ZrAl₃ (space group I4/mmm), D023 structure, in shear on (001) along [110], other stresses relaxed | RPBE (remark: not checked against measurements) | shear strain (engineering) at peak stress: 19 %
NbAl₃ (space group I4/mmm), D022 structure, in shear on (001) along [110], other stresses relaxed | DFT (r2SCAN) (remark: not checked against measurements; in r2SCAN an instability sets in before the peak) | shear strain (engineering) at peak stress: 24.5 %
RhSi (space group P213), B20 structure, in shear on (001) along [110], other stresses relaxed | DFT (r2SCAN) (remark: not checked against measurements) | shear strain (engineering) at peak stress: 21 %
InAs (space group F4̄3m), in shear on (110) along [1-10], other stresses relaxed | RPBE (remark: not checked against measurements; another distortion may set in much earlier) | shear strain (engineering) at peak stress: 38.5 %